Calculated properties

ωB97M-V//ωB97X-D3(BJ) run on electron-impact ion-pair formation from gas-phase NiHCl giving NiH⁺ and Cl⁻ (remark: not checked against measurements) finished: thermochemical threshold at 0 K = 8.38 eV
CCSD(T)//ωB97X-D3(BJ) run on gas-phase negative ion formation via e⁻ + HfF2(NH3) → HfF(NH3) + F⁻ (remark: not checked against measurements; the spin-orbit correction may lower a closed shell slightly too much) finished: thermochemical threshold at 0 K = 3.45 eV
r2SCAN-D4//ωB97X-D3(BJ) run on the gas-phase ion-pair formation e⁻ + HfCp2Br → HfCpBr⁺ + Cp⁻ + e⁻ (remark: not checked against measurements) finished: thermochemical threshold at 0 K = 9.22 eV
r2SCAN-D4//ωB97X-D3(BJ) run on the gas-phase dissociative ionization e⁻ + Sn(OH)(Me-amd) → Sn(OH)⁺ + Me-amd + 2 e⁻, Me-amd: N,N'-dimethylacetamidinato (remark: not checked against measurements) finished: thermochemical threshold at 0 K = 10.15 eV
ωB97M-V//ωB97X-D3(BJ) run on CH⁻ production from C2H2 by gas-phase dissociative attachment (neutral fragment CH), parent molecule: acetylene (remark: not checked against measurements) finished: thermochemical threshold at 0 K = 8.58 eV
B2GP-PLYP-D3(BJ)//ωB97X-D3(BJ) run on the gas-phase ion-pair formation e⁻ + IrCp(C2H4)(CO) → Ir(C2H4)(CO)⁺ + Cp⁻ + e⁻ (remark: not checked against measurements) finished: thermochemical threshold at 0 K = 10.27 eV
B2GP-PLYP-D3(BJ)//ωB97X-D3(BJ) run on the gas-phase ion-pair formation e⁻ + Et2O → OEt⁻ + C2H5⁺ + e⁻, parent molecule: diethyl ether (remark: not checked against measurements) finished: thermochemical threshold at 0 K = 9.98 eV
PBE0-D3(BJ)//ωB97X-D3(BJ) run on gas-phase ion-pair formation e⁻ + Zn(CH2SiMe3)Cl → ZnCl⁻ + CH2SiMe3⁺ (rearranged) + e⁻ (remark: not checked against measurements) finished: thermochemical threshold at 0 K = 7.47 eV